* α-alumina, Ir in an interstitial position, net magnetization 0 μB (q = +1), 1 μB (q = 0): DFT (r2SCAN) (remark: one charge is never the lowest (negative U); such barriers missed their lab check, and real ones can be far lower) Marcus capture barrier (electron capture at charge +1) 0.03 eV, classical capture barrier from the configuration-coordinate curves (hole capture at charge 0) 1.40 eV, Marcus capture barrier (hole capture at charge 0) 0.82 eV
* SiH4 adsorbed on a bare NiAl(110) slab, molecular adsorbate, areal density 1.08 nm⁻²: r²SCAN+rVV10 (remark: partly dissociated, with a bond stretched by over 18%) deformation energy of the surface 0.45 eV, deformation energy of the adsorbate 2.07 eV, interaction energy of the deformed adsorbate and surface -3.70 eV, nonlocal dispersion term of the adsorption energy -0.23 eV, zero-point energy change on adsorption -0.01 eV, highest harmonic wavenumber of the adsorbate 2160 cm-1
* short-circuited TiN(111)/Pca2_1-Hf0.5Zr0.5O2(001)/TiN(111) heterostructure with each electrode terminated by its Ti plane, cation-ordered alloy, 8 cation planes thick, rocksalt TiN coherently strained to the film, sharp interfaces, no domain walls, P with respect to cubic fluorite, oxygen excess of 1/6 per outermost cation at the upper interface, P toward that interface: spin-polarized r²SCAN+rVV10 on geometries relaxed without spin (remark: the same calculation in HSE06 missed its lab check; sensitive to spin) electron barrier (interface that the polarization points away from) 0.83 eV, electron barrier (interface that the polarization points toward) 0.86 eV, hole barrier (interface that the polarization points away from) 3.76 eV, hole barrier (interface that the polarization points toward) 3.73 eV
* BaTl2 (P63/mmc), r2SCAN structure: hybrid DFT (HSE06) mean Fermi velocity 7.46 ×10⁵ m/s
* MoBr2* dissociation to MoBr* + Br* on B/Mo(110) with 23.2 B atoms/nm², lateral cell area: 1.12 nm²: harmonic transition-state theory on rev-vdW-DF2 (remark: this method missed its lab check on clean surfaces' barriers; no saddle, as the path falls straight to the products) log10 of the forward rate constant in s⁻¹ (200 °C) 12.4, log10 of the forward rate constant in s⁻¹ (300 °C) 12.4, log10 of the forward rate constant in s⁻¹ (400 °C) 12.4, log10 of the backward rate constant in s⁻¹ (300 °C, per site at unit coverages) 8.7
* amorphous In-Ga-Zn oxide (In:Ga:Zn = 1:1:4), O atom (bonded to 1 In and 3 Zn; 2.98 Å from the defect) at an O vacancy holding two H (charge 0; as two H on metals; the missing O was bonded to 1 Ga and 2 Zn; nearest metals Zn at 1.8 Å, Zn at 1.9 Å, Ga at 2.4 Å, Zn at 3.3 Å and Ga at 3.3 Å): LAK on r²SCAN geometries (remark: such values missed their lab check; a learned potential made the glass) quadrupole coupling C_Q of ¹⁷O 1.87 MHz
* α-cristobalite SiO2(101) with 4.9 single silanols per nm², reaction O-Hf(NEtMe)3* + O → O-Hf(NEtMe)2(NMeCHMe)* + OH (hydrogen abstraction by a radical; following O-H* + Hf(NEtMe)4 → O-Hf(NEtMe)3* + HNEtMe; the grafted Hf is bonded to one O and one OH of the surface), 1.63 nm² cell: r²SCAN+rVV10 zero-point correction to the reaction energy (from the separated reactants to the separated products) -0.13 eV
* an adlayer of Cp on Si-terminated C54-TiSi2(111), 1.82 nm² cell: rev-vdW-DF2 (remark: lies above a mixture of thinner and denser layers in rev-vdW-DF2) work function (2.8 per nm²) 4.34 eV, mean Bader charge per adsorbate (2.8 per nm²) -0.58 e